SiF₂I₂ adsorbed on the Co/Si termination of CoSi₂(110)
functional: rev-vdW-DF2
shortest I-Co distance (adsorbate I, surface Co): 2.72 Å
F–Si bond distance in the adsorbate: 1.59 Å
Si–I bond distance in the adsorbate: 2.47 Å